Calculated properties

compound	space group	system	experiment	functional	remark	result
Hg<sub>2</sub>TeF<sub>5</sub>	C2	wavelength: 633, thickness: 10	-	r2SCAN meta-GGA	-	reflectance difference between polarizations at 633 nm 56 points
La<sub>2</sub>Gd<sub>2</sub>Cu<sub>2</sub>MnO<sub>10</sub>	P2<sub>1</sub>/c	-	-	r²SCAN+U	without LO-TO splitting	highest Γ-point phonon frequency 673 cm^-1
La<sub>3</sub>Rh<sub>9</sub>SiB<sub>5</sub>	P-6m2	-	-	r2SCAN meta-GGA	-	theoretical density 9.28 g/cm³; E<sub>compound</sub> − E<sub>competing</sub> phases 31 meV/atom; E<sub>coh</sub> 6.13 eV/atom; total density of states (TDOS) at E<sub>F</sub> 0.39 per eV per atom
CaCu4P2	R-3m	-	-	r2SCAN meta-GGA	-	spin polarization of the current (negative for minority spin) 0.00 %; lowest plasma frequency ω<sub>p</sub> along any direction 2.76 eV; largest plasma energy ħω_p along any direction 3.26 eV; product of bulk resistivity and electron mean free path 29.2 10⁻¹⁶ Ω m²; ρ<sub>0λ</sub> along the optimal transport axis 26.5 10⁻¹⁶ Ω m²; resistivity–mean free path product along the least favorable axis 36.7 10⁻¹⁶ Ω m²
Pd4Cu2S	P4/mmm	-	-	r2SCAN meta-GGA	-	elastic shear modulus 43 GPa; modulus of elasticity in tension 119 GPa
TlSbSe2	P21/c	temperature: 300	-	r²SCAN+rVV10	-	r2SCAN Boltzmann-transport lattice thermal conductivity κ<sub>l</sub> along the best-conducting direction at 300 K 0.59 W m-1 K-1; mean κ<sub>lat</sub> at 300 K with no phonon–isotope scattering (r2SCAN phonon BTE) 0.44 W m-1 K-1; four-phonon scattering rate of heat-carrying phonons normalized to their total rate at 300 K (Boltzmann equation, r2SCAN functional) 12.5 %; phonon MFP at 50% of cumulative κ<sub>L</sub> at 300 K from the Boltzmann transport equation with r2SCAN 10.7 nm; aa component of the lattice thermal conductivity tensor at 300 K (BTE with r2SCAN force constants) 0.32 W m-1 K-1; κ<sub>lat</sub>,b (300 K, BTE, r2SCAN) 0.59 W m-1 K-1
MgBe<sub>2</sub>Cl<sub>6</sub>	I-42d	-	-	r2SCAN meta-GGA	-	r2SCAN Boltzmann-transport lattice thermal conductivity κ<sub>l</sub> along the best-conducting direction at 300 K 1.26 W m-1 K-1
beta-PtO2	Pnnm	temperature: 600, bands: hse06, carriers: electrons, doping: 21	-	strained cells' stresses (r²SCAN)	-	P-wave modulus M as provided to AMSET 369 GPa
ZnSb<sub>2</sub>	C2/c	-	-	r2SCAN meta-GGA	-	V/N 30.4 Å3/atom
BeB4	I4/m	-	BeB4 (tetragonal): density 2.57 g/cm³ (300 K, pycnometric)	r2SCAN meta-GGA	-	theoretical density 2.80 g/cm³; E<sub>compound</sub> − E<sub>competing</sub> phases 1202 meV/atom; E<sub>coh</sub> 4.61 eV/atom; total density of states (TDOS) at E<sub>F</sub> 0.17 per eV per atom
BaS9	C2	-	-	r2SCAN meta-GGA	-	theoretical density 2.37 g/cm³; E<sub>coh</sub> 3.34 eV/atom
Ti2GaN	P63/mmc	-	density 5.75 g/cm³ (hexagonal, from lattice parameters)	r2SCAN meta-GGA	-	theoretical density 5.78 g/cm³; E<sub>compound</sub> − E<sub>competing</sub> phases -42 meV/atom; E<sub>coh</sub> 5.57 eV/atom; total density of states (TDOS) at E<sub>F</sub> 0.41 per eV per atom